DFT results

At the PBE level, AlTaO<sub>4</sub> (I4<sub>1</sub>md) (+3% (001) biaxial strain) shows an ε<sub>⊥</sub> (normal to the (001) plane) of -1.643 %.
According to PBEsol, CoIn<sub>3</sub> (P4<sub>2</sub>/mnm) (+1.5% (001) biaxial strain) has an ε<sub>⊥</sub> (normal to the (001) plane) of -1.458 %.